Simulation summary

Formula & Symmetry & Case & Theory & Remark & Formation energy [eV/atom] \\
\hline
CdSnZn2Te4 & C2/m & - & MACE-MPA-0 (machine-learned potential) & - & -0.3 \\
K3AsP2 & #15 & - & PBEsol & - & -0.3 \\
NaFeP & #129 & - & r2SCAN-L & - & -0.5 \\
Sr3PbH2 & #63 & - & HSE06 & - & -0.6 \\
HfW2Se4Te2 & #156 & - & rVV10 & - & -0.4 \\
Ni5Ag4 & #139 & - & WC & doubtful: it includes the strain energy of another functional's geometry & 0.2 \\
CuZnGaSe3 & #8 & Cm site ordering, fraction of unlike pairs = 57% & PET-OMat-S (machine-learned potential) & - & -0.5 \\
Mg2La2Sb2P & I4/mmm & - & PBEsol & - & -0.9 \\